Calculated properties

Compound & System & Functional & Remark & C_Q(¹⁷O) [MHz] & Asymmetry η$_Q$ of the quadrupole coupling tensor \\
\hline
reduced-density amorphous InGaZnO$_4$ (ρ = 5.53 g cm⁻³) & O atom (bonded to 3 In and 1 Zn; 3.19 Å from the defect) at an O vacancy holding one H (charge +1; as H on metal; the missing O was bonded to 1 In, 1 Ga and 1 Zn; nearest metals Zn at 1.9 Å, In at 2.1 Å, Ga at 2.7 Å, Zn at 3.4 Å and Zn at 3.4 Å) & r2SCAN & such values missed their lab check; a learned potential made the glass; includes a lasting rearrangement of the glass & 1.38 & 0.86 \\